[r2SCAN meta-GGA] trigonal Ru2ZnBa3O9 in P-3m1, at 600 K: κ_L = 2.3 W/(m·K), monoisotopic lattice thermal conductivity = 2.3 W/(m·K), lattice thermal conductivity at a grain size of 100 nm = 2.0 W/(m·K), lattice thermal diffusivity = 0.77 mm²/s, isochoric volumetric heat capacity = 3.00 MJ/(m³ K), anharmonic phonon linewidth as a percentage of phonon frequency (weighted by heat capacity) = 4.8